Simulation summary

RPBE on rescaled PBEsol geometries gives a freestanding nanowire (growth direction [101̄0], diameter 0.43 nm) of cobalt in P6₃/mmc, hexagonal (6 atoms in one repeat length) (remark: a lower magnetic state may have been missed) a max. site magnetic moment of 2.00 μ_B, a minimum local magnetic moment (negative if antiparallel to the largest) of 1.84 μ_B and a sum of local magnetic moments per 6-atom cell of 11.68 μ_B.

PBEsol on rescaled r²SCAN geometries predicts that a freestanding nanowire (growth direction [0001], diameter 0.61 nm) of tungsten carbide in P6̄m2, hexagonal (modeled as a periodic W₄C₄ cell of 8 atoms) (remark: partly reconstructed from the ideal cut; functionals differ widely on its moments) has a max. site magnetic moment of 0.09 μ_B, a minimum local magnetic moment (negative if antiparallel to the largest) of -0.07 μ_B and a sum of local magnetic moments per 8-atom cell of 0.16 μ_B.

RPBE on rescaled r²SCAN geometries predicts that a free-standing 0.67 nm thick (110) film of Rh in Fm-3m (5 atomic layers, with 9.8 Cl atoms/nm² adsorbed in an ordered layer on the top face) (remark: functionals differ widely on its moments) has a max. site magnetic moment of 0.35 μ_B, a minimum local magnetic moment (negative if antiparallel to the largest) of 0.00 μ_B and a sum of local magnetic moments per 6-atom cell of 0.85 μ_B.

DFT-r2SCAN predicts that a freestanding nanowire (growth direction [100], diameter 0.45 nm) of titanium aluminide in P4/mmm, tetragonal (indices of the four-atom cell, 4 atoms per repeat, as Al2Ti2) (remark: magnetic here, unlike the bulk, perhaps spuriously) has a max. site magnetic moment of 0.96 μ_B, a minimum local magnetic moment (negative if antiparallel to the largest) of -0.09 μ_B and a sum of local magnetic moments per 4-atom cell of 1.74 μ_B.

DFT-r2SCAN predicts that a free-standing 0.4 nm thick (111) film of ZrN in Fm-3m (3 atomic layers, both faces Zr-terminated) (remark: magnetic here, unlike the bulk, perhaps spuriously) has a max. site magnetic moment of 0.23 μ_B, a minimum local magnetic moment (negative if antiparallel to the largest) of 0.00 μ_B and a sum of local magnetic moments per 3-atom cell of 0.46 μ_B.

RPBE on rescaled r²SCAN geometries predicts that a freestanding 0.41 nm thick membrane with (112̄0) surface orientation, made of ruthenium metal in P6₃/mmc, hexagonal (3-atomic-layer-thick film) (remark: functionals differ widely on its moments) has a max. site magnetic moment of 0.00 μ_B.

RPBE on rescaled r²SCAN geometries predicts that a freestanding nanowire (growth direction [100], diameter 1.84 nm) of ruthenium aluminide in Pm3̄m, cubic (modeled as a periodic Al₃₀Ru₃₀ cell of 60 atoms) (remark: functionals differ widely on its moments) has a max. site magnetic moment of 0.75 μ_B, a minimum local magnetic moment (negative if antiparallel to the largest) of -0.75 μ_B and a sum of local magnetic moments per 60-atom cell of 0.00 μ_B.

RPBE on rescaled r²SCAN geometries predicts that a freestanding 1.01 nm thick membrane with (0001) surface orientation, made of tantalum mononitride in P6̄m2, hexagonal (7 atomic layers, symmetric Ta termination) (remark: functionals differ widely on its moments) has a max. site magnetic moment of 0.00 μ_B.

PBEsol on rescaled r²SCAN geometries predicts that a freestanding nanowire (growth direction [111], diameter 0.44 nm) of rhodium aluminide in Pm3̄m, cubic (modeled as a periodic Al₃Rh₃ cell of 6 atoms) (remark: its moments gain little, and may vanish with more k-points) has a max. site magnetic moment of 0.22 μ_B, a minimum local magnetic moment (negative if antiparallel to the largest) of 0.01 μ_B and a sum of local magnetic moments per 6-atom cell of 0.69 μ_B.

PBEsol on rescaled r²SCAN geometries gives a freestanding nanowire (growth direction [110], diameter 1.34 nm) of niobium metal in Im3̄m, cubic (36 atoms in one repeat length) (remark: functionals differ widely on its moments) a max. site magnetic moment of 0.00 μ_B.

RPBE on rescaled r²SCAN geometries predicts that a freestanding nanowire (growth direction [111], diameter 0.98 nm) of cobalt monosilicide in P2₁3, cubic (modeled as a periodic Co₂₇Si₂₇ cell of 54 atoms) (remark: partly reconstructed from the ideal cut) has a max. site magnetic moment of 1.30 μ_B, a minimum local magnetic moment (negative if antiparallel to the largest) of -0.04 μ_B and a sum of local magnetic moments per 54-atom cell of 11.00 μ_B.

PBEsol on rescaled r²SCAN geometries gives a freestanding 0.18 nm thick membrane with (111) surface orientation, made of molybdenum in Im3̄m, cubic (2-atomic-layer-thick film) a max. site magnetic moment of 1.88 μ_B, a minimum local magnetic moment (negative if antiparallel to the largest) of -1.88 μ_B and a sum of local magnetic moments per 2-atom cell of 0.00 μ_B.

RPBE on rescaled r²SCAN geometries predicts that a free-standing 0.98 nm diameter [110] nanowire of TiN in Fm-3m (24 atoms per repeat, as Ti12N12) (remark: a lower magnetic state may have been missed) has a max. site magnetic moment of 0.61 μ_B, a minimum local magnetic moment (negative if antiparallel to the largest) of -0.61 μ_B and a sum of local magnetic moments per 24-atom cell of 0.01 μ_B.

PBEsol on rescaled r²SCAN geometries gives a free-standing 0.58 nm diameter [100] nanowire of TiSi2 in Fddd (with a the shortest axis and c the longest, 9 atoms per repeat, as Ti3Si6) (remark: partly reconstructed from the ideal cut) a max. site magnetic moment of 0.62 μ_B, a minimum local magnetic moment (negative if antiparallel to the largest) of -0.01 μ_B and a sum of local magnetic moments per 9-atom cell of 1.37 μ_B.

DFT-PBEsol gives a freestanding nanowire (growth direction [110], diameter 0.66 nm) of cobalt aluminide in Pm3̄m, cubic (modeled as a periodic Al₆Co₆ cell of 12 atoms) a max. site magnetic moment of 1.31 μ_B, a minimum local magnetic moment (negative if antiparallel to the largest) of -0.03 μ_B and a sum of local magnetic moments per 12-atom cell of 4.95 μ_B.

RPBE on rescaled r²SCAN geometries gives a freestanding nanowire (growth direction [100], diameter 0.46 nm) of molybdenum disilicide in I4/mmm, tetragonal (modeled as a periodic Mo₂Si₂ cell of 4 atoms) (remark: functionals differ widely on its moments) a max. site magnetic moment of 0.00 μ_B.